Calculated properties

orthorhombic MoGeSi (space group No. 44) (cell parameters taken from TiGeSi) was studied in DFT-LDA, where its density of states within about 0.2 eV of the Fermi level equals 0.354 states/eV per atom and its mean Fermi velocity equals 4.804 10⁵ m/s.

Within mBEEF, hexagonal InCuHf (space group No. 186) is found to have a density of states within about 0.2 eV of the Fermi level of 0.239 states/eV per atom.

orthorhombic Si2CGe (space group No. 42) (under uniaxial strain of -2.4% in the [001] direction) was studied in r²SCAN, where its density of states within about 0.2 eV of the Fermi level equals 0.029 states/eV per atom, its energy relative to the unstrained cell equals 5.261 meV/atom and its uniaxial stress, positive in tension equals -4.255 GPa.

Within r²SCAN, monoclinic AgMo3 (space group No. 10) is found to have a density of states within about 0.2 eV of the Fermi level of 0.734 states/eV per atom and a mean Fermi velocity of 3.986 10⁵ m/s.

Within r²SCAN, In2AsSb (space group P4/nmm) is found to have a density of states within about 0.2 eV of the Fermi level of 0.370 states/eV per atom.

cubic CdPt4Ba (space group No. 216) (under biaxial strain of +2% in the (001) plane, other dimensions fixed) was studied in r2SCAN-L, where its density of states within about 0.2 eV of the Fermi level equals 0.753 states/eV per atom, its energy relative to the unstrained cell equals 11.90 meV/atom and its mean in-plane stress, positive in tension equals 4.806 GPa.

tetragonal ZnMgAg2As2 (space group No. 115) was studied in HSE, where its density of states within about 0.2 eV of the Fermi level equals 0.033 states/eV per atom, its elastic constant C11 equals 85.56 GPa, its elastic constant C12 equals 62.36 GPa, its elastic constant C13 equals 54.01 GPa, its elastic constant C33 equals 94.46 GPa and its elastic constant C44 equals -24.14 GPa.

Within r2SCAN+rVV10, MoRuNiAl (space group F-43m) (on the lattice of TiRuNiAl) is found to have a density of states within about 0.2 eV of the Fermi level of 0.934 states/eV per atom, a mean Fermi velocity of 2.307 10⁵ m/s, a spin polarisation near the Fermi level of -62.46 % and a largest spin moment on one atom of 0.631 μB.

rhombohedral Bi2AsS (space group No. 166) was studied in DFT-LDA, where its density of states within about 0.2 eV of the Fermi level equals 0.460 states/eV per atom and its mean Fermi velocity equals 9.132 10⁵ m/s.

Within rVV10, hexagonal Pd2La2GeAs (space group No. 187) (at a pressure of 2 GPa) is found to have a density of states within about 0.2 eV of the Fermi level of 0.620 states/eV per atom.

Within HSE, tetragonal Nb3Si2 (space group No. 127) is found to have a density of states within about 0.2 eV of the Fermi level of 0.479 states/eV per atom.

Within r2SCAN+SOC, trigonal Zn2Pd2MgBa (space group No. 164) (+0.5% biaxial strain parallel to (11-20)) is found to have a density of states within about 0.2 eV of the Fermi level of 0.409 states/eV per atom, an energy relative to the unstrained cell of 0.203 meV/atom and a mean in-plane stress, positive in tension of 0.350 GPa.

hexagonal CoRuTa (space group No. 194) (+3% axial strain along [0001] at fixed cross-section) was studied in MS2, where its density of states within about 0.2 eV of the Fermi level equals 0.583 states/eV per atom.

tetragonal ZrScGe (space group No. 129) was studied in GGA-PBEsol, where its density of states within about 0.2 eV of the Fermi level equals 0.786 states/eV per atom, its Drude plasma energy (mean over directions) equals 3.342 eV, its Drude plasma energy (in the basal plane) equals 3.706 eV, its Drude plasma energy (along c) equals 2.456 eV, its resistivity times mean free path, ρλ (mean over directions) equals 15.51 10⁻¹⁶ Ω m² and its resistivity times mean free path, ρλ (in the basal plane) equals 12.98 10⁻¹⁶ Ω m².

tetragonal AuSrO2 (space group No. 123) was studied in WC, where its density of states within about 0.2 eV of the Fermi level equals 0.121 states/eV per atom.

cubic AlRu2Si (space group No. 225) was studied in mTASK, where its density of states within about 0.2 eV of the Fermi level equals 0.359 states/eV per atom and its mean Fermi velocity equals 7.283 10⁵ m/s.